Simulation summary

Formula; Space group; Method; Calculated band gap [eV]
SnIrS; P21/c; evGW@r2SCAN; 1.23